{"compound": "ZnSeO₄(001)", "space_group": "P2/c, no. 13", "system": "9.6 Å film", "method": "HSE06@PBE", "remark": "doubtful: the cells may differ in a second way, such as a distortion that only some of them made, so their differences needn't come from the stated change", "valence band maximum below the vacuum level [eV]": 9.64}
{"compound": "SrHfTa2O8", "space_group": "Cm", "method": "DFT-PBEsol", "E_f [eV per atom]": -3.11}
{"compound": "TiVP₄O₁₄", "space_group": "P1, no. 1", "method": "HSE03", "maximum local spin moment [μ_B]": 0.814}
{"compound": "YGa₂Al₃N₆", "space_group": "Cm, no. 8", "system": "neutral aluminum-site vacancy (site 3 of 3), 36-atom cell, from the pure elements", "method": "DFT (LDA)", "remark": "doubtful: it includes the strain energy of another functional's geometry", "energy of formation [eV]": 9.18}